DFT results

Formula  Space group  Functional  Total magnetic moment per atom [μ_B/atom]
monoclinic Co1 Mn5 Se12  C2/m, #12  r²SCAN+rVV10  0.80
monoclinic Ca2 Fe2 N3  C2/m, #12  r²SCAN  0.00
orthorhombic Cr2 Mn1 O8 Sb1  Cmmm, #65  r²SCAN+U  0.17
C13H11CoNO6  P-1  r²SCAN+rVV10  0.09
BiNiIrO6  P42nm  r²SCAN+U  0.00
Co3F8·2H2O  P-1  r²SCAN+U  0.18
NaCe3Se4  Pm-3m  r²SCAN+rVV10  0.00
rhombohedral Cr4 Sb1 Se8  R-3m, #166  r²SCAN  0.85
CsCr5Se8  C2/m  r²SCAN  1.07
monoclinic Fe2 Rb2 S4 U1  C2/m, #12  r²SCAN  0.44
hexagonal Gd1 Hg1 Pd1  P-62m, #189  r²SCAN  2.49
TiCoRuGe  F-43m  r²SCAN  0.00